Calculated properties

ωB97M-V/SMD//B3LYP-D4 with no outer waters run on aqueous [Ni(P₂O₇)(H₂O)₄]²⁻ ion, octahedral, triplet, ligand bound by 2 phosphoryl O; ligand, in any protonation state: pyrophosphate finished: Wiberg bond order from Ni to the ligand's phosphoryl O = 0.20, lowest Wiberg bond order from Ni to water = 0.14, highest Wiberg bond order from Ni to water = 0.16